Computed values

With DD-RSH-CAM with spin-orbit coupling, we obtain for HgCdP4 in Pc a computed DD-RSH-CAM Eg(min. direct) − Eg(fundamental) of 0.30 eV.
With DD-RSH-CAM with spin-orbit coupling, we obtain for NaLi2Sb in I-4m2 a computed DD-RSH-CAM Eg(min. direct) − Eg(fundamental) of 0.40 eV.
With DD-RSH-CAM with spin-orbit coupling, we obtain for K2ZnGeS4 in I-4 a computed DD-RSH-CAM Eg(min. direct) − Eg(fundamental) of 0.00 eV.
Calculations on Rb2Ag2SeS in Amm2 with DD-RSH-CAM with spin-orbit coupling yield a computed DD-RSH-CAM Eg(min. direct) − Eg(fundamental) of 0.45 eV.
With DD-RSH-CAM with spin-orbit coupling, we obtain for RbHgGeF6 in P-1 a computed DD-RSH-CAM Eg(min. direct) − Eg(fundamental) of 0.04 eV.
With DD-RSH-CAM with spin-orbit coupling, we obtain for Cs2Te2S in Cc a computed DD-RSH-CAM Eg(min. direct) − Eg(fundamental) of 0.05 eV.
Calculations on Hg3In2Se5I2 in P1 with DD-RSH-CAM with spin-orbit coupling yield a computed DD-RSH-CAM Eg(min. direct) − Eg(fundamental) of 0.00 eV.
Calculations on SrZnSnS4 in Ama2 with DD-RSH-CAM with spin-orbit coupling yield a computed DD-RSH-CAM Eg(min. direct) − Eg(fundamental) of 0.00 eV.
With DD-RSH-CAM with spin-orbit coupling, we obtain for SrAlSiH in P3m1 a computed DD-RSH-CAM Eg(min. direct) − Eg(fundamental) of 0.59 eV.
With DD-RSH-CAM with spin-orbit coupling, we obtain for Zn2GeSiAs4 in I-4 a computed DD-RSH-CAM Eg(min. direct) − Eg(fundamental) of 0.20 eV.
Calculations on Ba3PI3 in Pm-3m with DD-RSH-CAM with spin-orbit coupling yield a computed DD-RSH-CAM Eg(min. direct) − Eg(fundamental) of 0.00 eV.